Crystal & Symmetry & System & Functional & Result \\
\hline
rhombohedral Mg₃Y₄Bi (101̄0) & R3̄m, No. 166 & film 7.7 angstroms in thickness & DFT-r2SCAN & surface energy γ 1.0 J/m^2 \\
monoclinic LaAlTa₂O₈ & P2, No. 3 & - & DFT-HSE06 & average distance between Ta and its 4 nearest neighbours 1.930 Å \\
TiMoAl2 & Imm2 & (010) surface, 12.6 Å film & DFT-HSE06 & computed E_gap 0.0 eV \\
orthorhombic Yb₃Co (100) & Pnma, No. 62 & film 3.6 angstroms in thickness & r²SCAN+SOC & surface energy γ 0.6 J/m^2 \\
InGa3Al4SbAs7 & P1 & - & DFT-r2SCAN & average volume per atom 24 Å^3/atom \\
tetragonal Ba₂SrIn & P4/mmm, No. 123 & Eu atom occupying a Sr lattice site, substituted fraction x = 1/8 & SevenNet-l3i5 (machine-learned potential) & ΔE_sub 0.1 eV \\
rhombohedral Cr₃W₃Pt₂ & R32, No. 155 & - & PBEsol+DMFT & largest lasting magnetic moment of any d shell in the paramagnetic regime 0.739 μB; highest instantaneous on-site magnetic moment of the d electrons 2.116 μB; ratio of the quasiparticle effective mass to the band mass 1.572 \\
orthorhombic Ti₂MoC₃ (001) & Pnma, No. 62 & film 9.1 angstroms in thickness & DFT-HSE06 & work function 4.2 eV \\